With DFT-PBEsol, we obtain for Na3Co3GeO8 (space group P2/m) a ΔH_f of -1.52 eV/atom.
With DFT-PBEsol, we obtain for Al2CoRu (space group P4mm) a ΔH_f of -0.61 eV/atom.